Calculated properties

Within DFT-PBEsol, the (100) surface of Ag2Cu4Ni [I4mm] (5.5 Å thick layer) (remark: doubtful: the cells may differ in a second way, such as a distortion that only some of them made, so their differences needn't come from the stated change) is found to have a work function of 4.56 eV. Within DFT-r2SCAN, the (110) surface of MoNb2V [F-43m] (8.9 Å thick layer) is found to have a mean distance to the nearest neighbour of 2.613 Å, a distance between the film's outermost nuclei of 6.787 Å and a shortest distance between two atoms of 2.557 Å. Within rVV10, an atomically thin sheet of AsP3 [Cm] (3L) is found to have a cleavage energy of 0.39 J/m2. Carbon at the oxygen position (site 3 of 3) in Ba3KNb4O12 [P4/mmm] (site fraction 1/24) was studied in SevenNet-0 (machine-learned potential), where its substitution energy equals 5.15 eV.